Simulation summary

| Compound | Symmetry | Case | Functional | N(E) within ~0.4 eV of E_F [states/eV per atom] |
|---|---|---|---|---|
| RuRhNi2Al4 | P4/mmm | Ag substituting for Ru, 1 in 4 | HISS | 0.295 |
| famatinite Cu3SbS4 | I-42m | - | PBEsol | 0.336 |